DFT results

Task: estimate the r2SCAN+rVV10 result for an unsupported (101) nanosheet comprising 12 cationic layers of orthorhombic Pca21-HfO2 (polar direction c, 36 Å² surface cell with 1 F⁻ attached to the positive face and 1 O exchanged for F on the negative face) (remark: not checked against measurements).
Answer: percent change in the distance between cation planes 1 and 2 with respect to the bulk (counting from the positively polarized surface) -8.7 %, percent change in the distance between cation planes 2 and 3 with respect to the bulk (counting from the positively polarized surface) 0.7 %, percent change in the distance between cation planes 3 and 4 with respect to the bulk (counting from the positively polarized surface) 0.4 %, percent change in the distance between cation planes 4 and 5 with respect to the bulk (counting from the positively polarized surface) -0.2 %, percent change in the distance between cation planes 5 and 6 with respect to the bulk (counting from the positively polarized surface) -0.4 % and percent change in the distance between cation planes 6 and 7 with respect to the bulk (counting from the positively polarized surface) 0.1 %

Task: estimate the RPBE result for an N(Si)2 dangling-bond defect near the Si(001)/Si3N4 interface (1.6 Å into the amorphous Si3N4 from interface 1, total charge 0, reaction: N-H + H′2 → N-H′ + HH′) (remark: one path at one site in one model; not checked against measurements).
Answer: energy of reaction (final minus initial state) 0.00 eV

Task: estimate the LDA + Kubo-Greenwood on PBEsol geometries result for Nb randomly substituted for Si in NbSi2 (P6222) (Si-site fraction 9%, overall site fraction 5.8/100, no phonons, direction-averaged) (remark: not checked against measurements).
Answer: electrical resistivity in the T → 0 limit 181 μΩ·cm and ratio of residual resistivity ρ0 to defect content 31 μΩ cm per % of sites

Task: estimate the transition-state theory on rev-vdW-DF2//r2SCAN+rVV10 result for the reaction O-H* + Hf(OiPr)4 → O-Hf(OiPr)3* + iPrOH (Hf(OiPr)4 = tetraisopropoxohafnium) on OH-covered Cu2O(100) (5.6 bridging OH per nm²), a model for native Cu oxide (surface cell area 1.43 nm², p = 10 Pa) (remark: this method missed its lab check on sticking probabilities; crowded by its periodic images).
Answer: log10(k_rev/s⁻¹) at 250 °C 11.2 and log10 of the reaction probability per surface collision at 250 °C 0.0

Q: What does r2SCAN on r2SCAN+rVV10 geometries give for an O atom (in C5H13O2Si; bonded to C and Si; one of 2 alike) of the adsorbed product of the step Si-H* + Si(nPr)(OMe)3 → Si-Si(nPr)(OMe)2* + MeOH on Si(100)-(2×1):H with H–Si–Si–H dimers (adsorbed at a surface density of 0.85 × 10¹⁴ per cm²) (remark: the product may have lower forms)?
A: The Bader charge on O in the ground state is -1.39 e, the atoms-in-molecules (AIM) charge on O with the core vacancy present and its charge counted is -0.80 e and the screening electrons gained by the adsorbate with the core hole (Bader count, which overstates charge transfer) is 0.56.

Task: estimate the r2SCAN ΔSCF on r2SCAN+rVV10 geometries result for a C atom (bonded to 2 O and C) of intact adsorbed CF3COOH on hydroxylated α-Al2O3 (0001) facet with bridge-bonded OH at a surface concentration of 15.3/nm² (adsorbed at a surface density of 0.73 × 10¹⁴ per cm²) (remark: not checked against measurements; partly dissociated, with a bond stretched by over 18%).
Answer: initial-state C 1s CLS vs. C with 2 O and one C as nearest neighbors in CF3COOH vapor -1.51 eV

Q: What does DFT (r2SCAN) give for an O atom (bonded to 1 In, 1 Ga and 1 Zn; 2.71 Å from the defect) at an O vacancy holding one H (charge +1; as H on metal; the missing O was bonded to 1 Ga and 2 Zn; nearest metals Zn at 2.1 Å, Ga at 2.2 Å, Zn at 2.5 Å, Zn at 3.3 Å and Ga at 3.8 Å) in a-InGaZnO4 at a low density of 5.53 g/cm³ (remark: such values missed their lab check; a learned potential made the glass; includes a lasting rearrangement of the glass)?
A: The NQCC C_Q for ¹⁷O is 5.52 MHz and the electric field gradient asymmetry parameter is 0.51.

Q: What does DFT (r2SCAN) give for the Mo (bcc) grain boundary (Σ3, twist, (110) plane) with Re solute (segregation site: most open Mo, boundary area per solute atom = 0.84 nm²) (remark: this method missed its lab check)?
A: The ΔE_seg (bulk Mo substitutional reference, negative = exothermic segregation) is -0.13 eV.

Q: What does DFT (r2SCAN) give for slip by 1/2[1-10] on the (111) plane in InP (F-43m) (shuffle set, εxx = εyy = −2% with x and y in the slip plane) (remark: not checked against measurements)?
A: The unstable stacking fault energy γ_usf with in-plane relaxation also allowed is 843 mJ/m² and the normalized displacement at the GSFE curve maximum, with sideways relaxation also allowed is 0.5.

Task: estimate the RPBE on rescaled r2SCAN geometries result for a freestanding 1.16 nm (100) film of Ir (Fm-3m) (6 atomic planes, ordered array of 6.7 H adatoms per nm² on the upper surface, at 300 K, current flow in the [011] direction) (remark: not checked against measurements).
Answer: width-normalised ballistic conductance for a chemical potential shift of -0.2 eV 21.2 G₀/nm, width-normalised ballistic conductance for a chemical potential shift of -0.1 eV 19.7 G₀/nm, width-normalised ballistic conductance for a chemical potential shift of +0.1 eV 19.1 G₀/nm and width-normalised ballistic conductance for a chemical potential shift of +0.2 eV 19.9 G₀/nm

Task: estimate the ωB97M-V//ωB97X-D3(BJ) result for the gas-phase dissociation NbCl5 → NbCl4 + Cl (remark: not checked against measurements).
Answer: dissociation energy at 0 K 2.73 eV

Q: What does PBE0-D3(BJ)/SMD//B3LYP-D4 with no outer waters give for the aqueous conversion of [Ce(C2H3O2)(H2O)7]²⁺ (tricapped trigonal prismatic, doublet, ligand bound by 2 carboxyl O) to [Ce(C2H3O2)(H2O)8]²⁺ (capped square antiprismatic, doublet, ligand bound by 1 carboxyl O) (balanced by liquid water; ligand, in any protonation state: acetate) (remark: not checked against measurements)?
A: The standard Gibbs energy change at 25 °C is 3.6 kJ/mol.

Q: What does rev-vdW-DF2 give for Al(CH3CH(CH2)CH3)Br* on Al-terminated Al3Ta(110) (remark: this method missed its lab check)?
A: The formation energy w.r.t. Al(s) + HBr(g) + CH4(g) + H2(g) is 0.26 eV.

Task: estimate the TASK on r2SCAN+rVV10 geometries result for a shorted capacitor of polar (Pca21) Hf0.5Zr0.5O2 (001) between RhAl(110) electrodes (8 cation planes thick, ordered alloy, CsCl-type RhAl strained to fit the film, abrupt single-domain model, polarization counted from cubic fluorite) (remark: not checked against measurements).
Answer: electric field across the film thickness (negative when opposing the polarisation) 2.5 MV/cm

Q: What does DFT (r2SCAN) give for O vacancy near the amorphous Al2O3/amorphous In3GaZn2O8 interface (distance to interface 1 = 2.3 Å, in a-In3GaZn2O8, neighbors 2 × Ga, 1 × Zn, EF − E_VBM(a-In3GaZn2O8) = 0, μ from the O2 molecule) (remark: one site in one model; includes a wider rearrangement of the stack; not converged with the cell's size; a lower structure may be missing; not checked against measurements)?
A: The formation energy of the defect with charge q = +2 is -0.01 eV.

Q: What does rev-vdW-DF2 give for SiH2OCH(CH3)2* → CH3CH(CH3)O* + SiH2* on Si-terminated C54-TiSi2(111)?
A: The O-Si bond length in the transition state (breaking bond) is 2.69 Å, the absolute value of the transition-state imaginary frequency, frozen slab is 25 cm-1, the net Bader charge of the adsorbate at the transition state is -0.82 e and the zero-point energy contribution to the forward activation barrier is -0.05 eV.

Task: estimate the r2SCAN+rVV10 result for Al,F-codoped polar orthorhombic ZrO2 (Pca2₁) with Al on 12.5% of cation sites and F on 6.25% of anion sites (zero external stress, random alloy modelled by one Zr28Al4O60F4 SQS) (remark: not checked against measurements; the polar phase is strongly distorted; a more distorted form of the stress-free polar phase is lower).
Answer: tr(ε∞)/3 4.68

Task: estimate the harmonic transition-state theory on rev-vdW-DF2 result for RuO(CH2CHCH2)(ads) → Ru(CH2CHCH2)(ads) + O(ads) on the Ru(0001) surface (remark: this method missed its lab check on barriers).
Answer: log10 of the forward rate constant in s⁻¹ at 200 °C 8.8, log10 of the forward rate constant in s⁻¹ at 300 °C 9.6, log10 of the forward rate constant in s⁻¹ at 400 °C 10.2 and 300 °C reverse rate constant per site at unit coverages, log10(k/s⁻¹) 6.9

Q: What does HSE06 on r2SCAN geometries give for an In atom (bonded to 5 O at 2.07 to 2.29 Å) in amorphous In-Ga-Zn oxide (In:Ga:Zn = 2:3:1) (defect-free, quenched sample 1) (remark: such values missed their lab check, which had only other elements; a learned potential made the glass)?
A: The ¹¹⁵In quadrupolar coupling constant C_Q is -134 MHz.

Task: estimate the ωB97X-D3(BJ) result for the gas-phase oxidative addition IrCl(CO)3 + H2 → IrH2Cl(CO)3.
Answer: internuclear distance R(H–H) of the broken bond in the product structure 2.19 Å, residual Mayer bond order of the cleaved H-H bond in the product 0.00, Ir-H distance (shorter new bond in the product) 1.60 Å, Ir-H Mayer bond order (shorter new bond in the product) 0.80, Ir-H distance (longer new bond in the product) 1.61 Å and Ir-H Mayer bond order (longer new bond in the product) 0.78

Task: estimate the r2SCAN-D4//ωB97X-D3(BJ) result for the gas-phase ion-pair formation e⁻ + Cu(NEt2) → Cu⁻ + NEt2⁺ (rearranged) + e⁻ (remark: not checked against measurements).
Answer: thermodynamic threshold energy at 0 K 6.02 eV

Q: What does DFT (r2SCAN) give for H interstitial defect in amorphous In2O3 (simulation cell of 180 atoms, sample ID 1) (remark: a learned potential made the glass; the activation energy is too high, to judge by measurements)?
A: The activation energy for long-range migration out of the deepest trap site, charge +1 is 1.21 eV.

Task: estimate the r2SCAN + SOC result for AgCd (Pm-3m) (remark: not checked against measurements; the lattice has imaginary phonons at 295 K in one or more functionals).
Answer: product of bulk resistivity and electron mean free path, ρ₀λ, for constant mean free path 9.09 ×10⁻¹⁶ Ω m²

Q: What does optB88-vdW//PBE0-D3(BJ) give for the gas-phase reaction SiH3OCH3 → SiHOCH3 + H2 (remark: not checked against measurements)?
A: The enthalpy change for the reaction at 298 K is 161.7 kJ/mol.

Q: What does hybrid DFT (HSE06) give for an O vacancy filled by one H in amorphous In-Ga-Zn oxide, In:Ga:Zn atomic ratio 3:2:1 (mean over 4 sites with 2 In + 1 Ga + 1 Zn around the site) (remark: a learned potential made the glass; not checked against measurements; the RPA puts such levels lower in energy; leaves out sites that trap nothing; some of its traps are shallow in r2SCAN, and may ionise in a larger cell)?
A: The Ec − ε(1+/1-) is -0.78 eV and the CTL (+1/-1) depth from the CBM, including any downhill hop at each charge is -0.81 eV.

Task: estimate the hybrid DFT (HSE06) result for an O-vacancy defect with H and F added, near the a-Al2O3/a-InGaZnO4 heterointerface (within non-crystalline Al2O3, 2.0 Å from interface no. 1) (remark: one site in one model; shallow levels aren't counted).
Answer: stable charge state q for any EF in the a-InGaZnO4 gap 2 e

Q: What does ωB97M-V/SMD//B3LYP-D4 give for aqueous In-Sb scission with OH⁻ as the etching species (InCl2(H2O)-SbH2 cluster for InSb) (explicit solvation by 3 extra waters, 1 molar etchant, hydrolytic mechanism) (remark: this method missed its lab check; the change with temperature is unreliable; the metal has fewer neighbors than in many solids, so may react far more easily than its film; the metal may hold too few waters; ωB97M-V's barriers on metals are below measured ones)?
A: The Gibbs free energy of activation ΔG‡ at 80 °C for the greatest climb from the reactants or any previously reached minimum is 122.0 kJ/mol and the log10 of the Eyring rate constant per bond (s⁻¹) at 80 °C and 1 M etchant is -5.2.

Q: What does RPBE on r2SCAN geometries give for Cr diffusion by exchange with a vacancy in Al3Sc (Pm-3m) (on the Al sublattice, in a pair with one Al vacancy) (remark: not checked against measurements)?
A: The solute–vacancy binding energy (positive = attractive) is -0.04 eV.

Q: What does r2SCAN-D4//ωB97X-D3(BJ) give for the gas-phase dissociation IrHCl3 → IrCl3 + H (remark: not checked against measurements)?
A: The dissociation energy at 0 K is 2.67 eV.

Task: estimate the PBEsol + Boltzmann transport with a constant mean free path result for LuPtGe (Pnma) (r2SCAN-optimized geometry with lattice parameters b < a < c) (remark: not checked against measurements).
Answer: transverse orbital magnetoresistance Δρ/ρ at Bλ = 100 T nm (averaged over three axes) 2.2 %, transverse orbital magnetoresistance Δρ/ρ at Bλ = 1000 T nm (averaged over three axes) 48 %, three-axis-averaged longitudinal orbital magnetoresistance at Bλ = 100 T·nm 1.3 % and three-axis-averaged longitudinal orbital magnetoresistance at Bλ = 1000 T·nm 24 %

Task: estimate the a collision-limit estimate on ωB97M(2)//PBE0-D3(BJ) result for the gas-phase reaction Co2(CO)8 → 2 Co(CO)4 (remark: not checked against measurements; far from the other functionals; the dimer is a loose pair).
Answer: log10 of an upper bound on the high-pressure rate constant in s⁻¹ at 200 °C -5.8, log10 of an upper bound on the high-pressure rate constant in s⁻¹ at 300 °C -1.1 and log10 of an upper bound on the high-pressure rate constant in s⁻¹ at 400 °C 2.2

Task: estimate the r2SCAN ΔSCF on r2SCAN+rVV10 geometries result for a Ru atom (bonded to 10 C) of gaseous bis(cyclopentadienyl)ruthenium (RuCp2) (in the isolated-molecule limit) (remark: its lab check passed, but lacked some of these elements; its calibration, in a metal, may not carry over; less sure for a transition metal in a compound).
Answer: Ru 3d5/2 photoelectron peak position on a vacuum-referenced binding-energy scale calibrated with one experimental line 285.77 eV